DFT results

compound, space group, system, method, γ_surf [J m⁻²]
lutetium scandate (LuScO3), R-3, (01-12) surface plane, r2SCAN meta-GGA, 1.33
GaBa3Te4I, I4/mcm, (110) surface plane, r2SCAN meta-GGA, 0.32